DFT results

With r2SCAN+rVV10, we obtain for Si_Hf at the 180° domain wall on (010) in polar orthorhombic HfO2 (space group Pca2_1) (tetragonal pattern kept, polar layers in register, -2% biaxial strain transverse to the polar axis, charge 0, defect at (0, 0, 0) (non-polar parent cell), 1 defect per 52 Å² of wall) a shortest silicon bond at the most stable domain-wall position of 1.67 Å, a Bader charge of Si at its most stable site at the domain wall of 3.30 e, a minimum Si bond length in the lower-energy domain of 1.69 Å and a QTAIM (Bader) net charge of Si in its favored domain of 3.29 e.